We ran PBEsol on HSE06 geometries on the S-vacancy pair (S(Si)–V(Si)) in Si (charge +1, spin 1/2, about Cs symmetry, nucleus: Si with 4 Si at 2.35 to 2.36 Å, 3.83 Å from the atom with the most spin, mean of 2 alike) (remark: the isotropic part lacks core polarization) and found that its ²⁹Si Fermi contact term is -24.3 MHz and its b(²⁹Si) (A∥ = a + 2b) is -4.18 MHz. We ran r²SCAN on HSE06 geometries on the O-vacancy pair (O(C)–V(Si)) in 4H-SiC (4H polytype, charge +1, spin 3/2, on the hexagonal site of C and the quasi-cubic site of Si, about Cs symmetry, nucleus: Si with 4 C at 1.84 to 1.89 Å, 1.84 Å from the atom with the most spin, mean of 3 alike) (remark: a state with opposed spins is lower; not HSE06's ground state; the isotropic part lacks core polarization) and found that its ²⁹Si Fermi contact term is 11.4 MHz and its b(²⁹Si) (A∥ = a + 2b) is 0.08 MHz. We ran HSE06 on the Al-F pair (Al(Si)–F(O)) in α-quartz SiO₂ (charge +1, spin 1/2, about C1 symmetry, nucleus: Si with 4 O at 1.59 to 1.65 Å, 1.65 Å from the atom with the most spin) (remark: HSE06, which gave the structure, may spread the hole too far; the isotropic part lacks core polarization) and found that its ²⁹Si Fermi contact term is 21.0 MHz and its b(²⁹Si) (A∥ = a + 2b) is -0.48 MHz. We ran r²SCAN on HSE06 geometries on interstitial Pt in beta-Si3N4 in P63/m (charge -1, spin 1/2, about C3h symmetry, nucleus: Si with 4 N at 1.72 to 1.74 Å, 3.97 Å from the atom with the most spin, mean of 6 alike) (remark: this charge is never the stable one; the isotropic part lacks core polarization) and found that its ²⁹Si Fermi contact term is 0.07 MHz and its b(²⁹Si) (A∥ = a + 2b) is -0.35 MHz. When O on N's site in Si2N2O in Cmc21 (charge -2, spin 1/2, about C1 symmetry, nucleus: Si with 2 O at 1.66 to 1.78 Å and 2 N at 1.80 to 1.82 Å, with the most spin) is calculated with PBEsol on HSE06 geometries (remark: this charge is never the stable one; the isotropic part lacks core polarization), the ²⁹Si Fermi contact term is -526 MHz and the b(²⁹Si) (A∥ = a + 2b) is -25.6 MHz. We ran DD-PBE0 on HSE06 geometries on Si at the Hf position (Si(Hf)) in baddeleyite-type HfO₂ (charge +1, spin 1/2, about C1 symmetry, nucleus: Si with 5 O at 1.71 to 1.88 Å, part of the defect, 2.76 Å from the atom with the most spin) (remark: the isotropic part lacks core polarization) and found that its ²⁹Si Fermi contact term is 15.5 MHz and its b(²⁹Si) (A∥ = a + 2b) is -0.50 MHz. When the Si-vacancy pair (Si(Ga)–V(Ga)) in GaN (charge 0, spin 1, about C1 symmetry, nucleus: Si with 4 N at 1.70 to 1.80 Å, part of the defect, 5.15 Å from the atom with the most spin) is calculated with DD-PBE0 on HSE06 geometries (remark: the ground state is unsure; the isotropic part lacks core polarization), the ²⁹Si Fermi contact term is 0.28 MHz and the b(²⁹Si) (A∥ = a + 2b) is -0.13 MHz. When a native Ge interstitial (Geᵢ) in zinc-blende SiGe (an ordered alloy, charge +1, spin 1/2, about Cs symmetry, nucleus: Si with 4 Ge at 2.40 to 2.51 Å and 1 Si at 2.44 Å, 2.44 Å from the atom with the most spin, mean of 2 alike) is calculated with DD-PBE0 on HSE06 geometries (remark: this charge is never the stable one; the isotropic part lacks core polarization), the ²⁹Si Fermi contact term is -41.4 MHz and the b(²⁹Si) (A∥ = a + 2b) is -2.01 MHz.